Simulation summary

hexagonal Nd5Zr3Ni16As12 (P-62m) | r2SCAN meta-GGA | 4s orbital population per As atom (occupied states): 1.5 | normalized first moment of the occupied As 4s projected density of states about E_F: -12.24 eV | 4p orbital population per As atom (occupied states): 3.8 | normalized first moment of the occupied As 4p projected density of states about E_F: -4.53 eV
tetragonal ScHf2Co3 (P4/mmm) | r2SCAN meta-GGA | 3d orbital population per Sc atom (occupied states): 1.9 | normalized first moment of the occupied Sc 3d projected density of states about E_F: -1.87 eV | 5d orbital population per Hf atom (occupied states): 3.2 | normalized first moment of the occupied Hf 5d projected density of states about E_F: -2.56 eV | 3d orbital population per Co atom (occupied states): 7.8 | normalized first moment of the occupied Co 3d projected density of states about E_F: -2.21 eV
monoclinic ScZn11Ge (C2/m) | r2SCAN meta-GGA | 4p orbital population per Ge atom (occupied states): 4.0 | normalized first moment of the occupied Ge 4p projected density of states about E_F: -4.45 eV
orthorhombic Cs8Sb2Po (Immm) | r²SCAN+rVV10 | 5p orbital population per Cs atom (occupied states): 6.0 | barycentre of the filled part of the Cs 5p band referenced to the valence band edge E_v: -10.04 eV | 5s orbital population per Sb atom (occupied states): 1.8 | barycentre of the filled part of the Sb 5s band referenced to the valence band edge E_v: -7.11 eV | 5p orbital population per Sb atom (occupied states): 4.8 | barycentre of the filled part of the Sb 5p band referenced to the valence band edge E_v: -0.35 eV
SmCu2Si2 (I4/mmm) | r2SCAN meta-GGA | 5d orbital population per Sm atom (occupied states): 2.4 | normalized first moment of the occupied Sm 5d projected density of states about E_F: -2.89 eV | 3d orbital population per Cu atom (occupied states): 9.7 | normalized first moment of the occupied Cu 3d projected density of states about E_F: -3.80 eV | 3p orbital population per Si atom (occupied states): 3.2 | normalized first moment of the occupied Si 3p projected density of states about E_F: -3.53 eV
tetragonal Zr6RuIr (I4/mmm) | r2SCAN meta-GGA | 4d orbital population per Zr atom (occupied states): 3.1 | normalized first moment of the occupied Zr 4d projected density of states about E_F: -1.71 eV | 4d orbital population per Ru atom (occupied states): 7.4 | normalized first moment of the occupied Ru 4d projected density of states about E_F: -2.57 eV | 5d orbital population per Ir atom (occupied states): 7.9 | normalized first moment of the occupied Ir 5d projected density of states about E_F: -3.45 eV
TlZnPdF6 (Imma) | r2SCAN meta-GGA | 6s orbital population per Tl atom (occupied states): 1.9 | barycentre of the filled part of the Tl 6s band referenced to the valence band edge E_v: -3.67 eV | 6p orbital population per Tl atom (occupied states): 0.3 | barycentre of the filled part of the Tl 6p band referenced to the valence band edge E_v: -3.93 eV | 3d orbital population per Zn atom (occupied states): 9.9 | barycentre of the filled part of the Zn 3d band referenced to the valence band edge E_v: -4.50 eV
VP4O12 (C2/m) | r²SCAN+U | 3d orbital population per V atom (occupied states): 2.9 | barycentre of the filled part of the V 3d band referenced to the valence band edge E_v: -3.55 eV | 3p orbital population per P atom (occupied states): 1.1 | barycentre of the filled part of the P 3p band referenced to the valence band edge E_v: -6.13 eV | 2p orbital population per O atom (occupied states): 4.9 | barycentre of the filled part of the O 2p band referenced to the valence band edge E_v: -3.77 eV
tetragonal Sr2Pt3AgGa4 (P-4m2) | r2SCAN meta-GGA | 4p orbital population per Ga atom (occupied states): 2.3 | normalized first moment of the occupied Ga 4p projected density of states about E_F: -3.11 eV
orthorhombic LaCo2Si4 (Pnma) | r2SCAN meta-GGA | 3p orbital population per Si atom (occupied states): 2.7 | normalized first moment of the occupied Si 3p projected density of states about E_F: -4.63 eV
monoclinic C13H13CuN3O3 (P21) | r²SCAN+rVV10 | 2p orbital population per C atom (occupied states): 2.8 | barycentre of the filled part of the C 2p band referenced to the valence band edge E_v: -5.26 eV | 2p orbital population per O atom (occupied states): 4.8 | barycentre of the filled part of the O 2p band referenced to the valence band edge E_v: -4.54 eV
tetragonal Sc5Al2Sn (I4/mcm) | r2SCAN meta-GGA | 5p orbital population per Sn atom (occupied states): 3.4 | normalized first moment of the occupied Sn 5p projected density of states about E_F: -2.35 eV
orthorhombic La4RhPt3 (Pmm2) | r2SCAN meta-GGA | 5d orbital population per La atom (occupied states): 2.1 | normalized first moment of the occupied La 5d projected density of states about E_F: -2.62 eV | 4f orbital population per La atom (occupied states): 0.2 | normalized first moment of the occupied La 4f projected density of states about E_F: -2.36 eV | 4d orbital population per Rh atom (occupied states): 8.4 | normalized first moment of the occupied Rh 4d projected density of states about E_F: -2.18 eV
tetragonal Na4PuMo4O16 (I41/a) | r²SCAN+U | 2p orbital population per O atom (occupied states): 4.8 | barycentre of the filled part of the O 2p band referenced to the valence band edge E_v: -1.98 eV
orthorhombic Ba2Ag3Zn2 (Cmcm) | r2SCAN meta-GGA | 5p orbital population per Ba atom (occupied states): 6.0 | normalized first moment of the occupied Ba 5p projected density of states about E_F: -14.09 eV | 4d orbital population per Ag atom (occupied states): 9.9 | normalized first moment of the occupied Ag 4d projected density of states about E_F: -5.05 eV | 3d orbital population per Zn atom (occupied states): 10 | normalized first moment of the occupied Zn 3d projected density of states about E_F: -7.42 eV
hexagonal Ac2Zn6Si3 (P-62m) | r2SCAN meta-GGA | 3p orbital population per Si atom (occupied states): 3.6 | normalized first moment of the occupied Si 3p projected density of states about E_F: -3.43 eV
orthorhombic Sc6In5Al (Cmmm) | r2SCAN meta-GGA | 3p orbital population per Al atom (occupied states): 2.4 | normalized first moment of the occupied Al 3p projected density of states about E_F: -2.47 eV
Y2Ni2Ag (P4/mbm) | r2SCAN meta-GGA | 4d orbital population per Y atom (occupied states): 2.2 | normalized first moment of the occupied Y 4d projected density of states about E_F: -2.24 eV | 3d orbital population per Ni atom (occupied states): 8.9 | normalized first moment of the occupied Ni 3d projected density of states about E_F: -1.81 eV | 4d orbital population per Ag atom (occupied states): 9.8 | normalized first moment of the occupied Ag 4d projected density of states about E_F: -5.06 eV
monoclinic La3YSc4O12 (Pm) | r2SCAN meta-GGA | 5d orbital population per La atom (occupied states): 1.2 | barycentre of the filled part of the La 5d band referenced to the valence band edge E_v: -2.09 eV | 4f orbital population per La atom (occupied states): 0.2 | barycentre of the filled part of the La 4f band referenced to the valence band edge E_v: -1.19 eV | 4d orbital population per Y atom (occupied states): 1.1 | barycentre of the filled part of the Y 4d band referenced to the valence band edge E_v: -2.08 eV
monoclinic C4H2Cl2N2S (P21/c) | r²SCAN+rVV10 | 3p orbital population per S atom (occupied states): 3.3 | barycentre of the filled part of the S 3p band referenced to the valence band edge E_v: -4.17 eV | 3p orbital population per Cl atom (occupied states): 5.0 | barycentre of the filled part of the Cl 3p band referenced to the valence band edge E_v: -3.60 eV
orthorhombic BaSnS2 (Pmc21) | r²SCAN+rVV10 | 5p orbital population per Ba atom (occupied states): 6.0 | barycentre of the filled part of the Ba 5p band referenced to the valence band edge E_v: -12.60 eV | 5s orbital population per Sn atom (occupied states): 1.7 | barycentre of the filled part of the Sn 5s band referenced to the valence band edge E_v: -5.85 eV | 5p orbital population per Sn atom (occupied states): 2.0 | 3p orbital population per S atom (occupied states): 5.0
orthorhombic BaUPO2 (Cmcm) | r2SCAN meta-GGA | 5p orbital population per Ba atom (occupied states): 5.9 | barycentre of the filled part of the Ba 5p band referenced to the valence band edge E_v: -12.42 eV | 6d orbital population per U atom (occupied states): 2.1 | barycentre of the filled part of the U 6d band referenced to the valence band edge E_v: -3.91 eV | 5f orbital population per U atom (occupied states): 2.8 | barycentre of the filled part of the U 5f band referenced to the valence band edge E_v: -1.76 eV
monoclinic Mn2Pd6Pt (C2/m) | r2SCAN meta-GGA | 3d orbital population per Mn atom (occupied states): 5.4 | normalized first moment of the occupied Mn 3d projected density of states about E_F: -2.99 eV | 4d orbital population per Pd atom (occupied states): 9.3 | normalized first moment of the occupied Pd 4d projected density of states about E_F: -2.65 eV | 5d orbital population per Pt atom (occupied states): 9.1 | normalized first moment of the occupied Pt 5d projected density of states about E_F: -3.07 eV
orthorhombic NaZn2(SeO3)2(OH) (Pnma) | r2SCAN meta-GGA | 3d orbital population per Zn atom (occupied states): 10 | barycentre of the filled part of the Zn 3d band referenced to the valence band edge E_v: -4.09 eV | 1s orbital population per H atom (occupied states): 0.3 | barycentre of the filled part of the H 1s band referenced to the valence band edge E_v: -6.15 eV | 4p orbital population per Se atom (occupied states): 2.1 | barycentre of the filled part of the Se 4p band referenced to the valence band edge E_v: -4.73 eV